Q: What does harmonic transition-state theory on optB88-vdW//rev-vdW-DF2 give for the reaction Ir(C2H4)2(Cp)* → Ir(cyclo[CCHCHCHCH])(C2H4)2* + H* on Ir(111) precovered with 1.9 (Cp) per nm² (slab cell with a surface area of 1.61 nm²) (remark: the same calculation in rev-vdW-DF2 missed its lab check on clean surfaces' barriers; the layer has a lower arrangement that the search missed; the barrier may be too high, as the path starts above the reactants' lowest state; may be too fast, as any rise to the separated fragments isn't counted)?
A: The log10 of the forward rate constant in s⁻¹ at 200 °C is 7.9, the log10 of the forward rate constant in s⁻¹ at 300 °C is 8.7 and the log10 of the forward rate constant in s⁻¹ at 400 °C is 9.2.

Task: estimate the harmonic transition-state theory on optB88-vdW//rev-vdW-DF2 result for the conversion of adsorbed N<sub>2</sub>H<sub>4</sub> to adsorbed NH<sub>2</sub>NH plus adsorbed hydrogen on Ru(0001) covered beforehand by 2.9 TMM per nm² (1.02 nm² cell, tmm: trimethylenemethane) (remark: the same calculation in rev-vdW-DF2 missed its lab check on clean surfaces' barriers).
Answer: log10 of the forward rate constant in s⁻¹ at 200 °C 8.3, log10 of the forward rate constant in s⁻¹ at 300 °C 9.3, log10 of the forward rate constant in s⁻¹ at 400 °C 10.1 and log10 k<sub>b</sub> (s⁻¹ per site, unit coverages) at 300 °C 2.7

Q: What does harmonic transition-state theory on optB88-vdW//rev-vdW-DF2 give for on Rh(211), the step Rh(cyclo-CCHCHCHCH)(CO)<sub>2</sub>(a) → Rh(CO)<sub>2</sub>(a) + cyclo-CCHCHCHCH(a) (remark: the same calculation in rev-vdW-DF2 missed its lab check on barriers; an adsorbate's ring lies on the surface, and has nearly left its metal; the saddle has no imaginary mode on a rigid slab; the barrier may be too low, as DFT didn't follow the whole path)?
A: The log10 of the forward rate constant in s⁻¹ at 200 °C is 4.5, the log10 of the forward rate constant in s⁻¹ at 300 °C is 5.9 and the log10 of the forward rate constant in s⁻¹ at 400 °C is 7.0.

Task: estimate the harmonic transition-state theory on r2SCAN+rVV10//rev-vdW-DF2 result for MoI<sub>4</sub>(ads) → MoI<sub>3</sub>(ads) + I(ads) on Mo(110) at a Si precoverage of 10.7 nm⁻² (slab cell with a surface area of 1.12 nm²) (remark: the same calculation in rev-vdW-DF2 missed its lab check on clean surfaces' barriers; an adsorbed state may be short-lived; may be too fast, as any rise to the separated fragments isn't counted).
Answer: log10 of the forward rate constant in s⁻¹ at 200 °C 12.1, log10 of the forward rate constant in s⁻¹ at 300 °C 12.2 and log10 of the forward rate constant in s⁻¹ at 400 °C 12.2